We ran HSE06 on r2SCAN geometries on an O atom (bonded to 2 Ga and 1 Zn at 1.86 to 1.94 Å) in amorphous InGaZnO₄ generated with a cooling rate of 3 K/ps (melt-quench model no. 1, without defects) (remark: such values missed their lab check; a learned potential made the glass) and found that its electric quadrupole coupling constant C_Q of the O-17 nucleus is 4.50 MHz.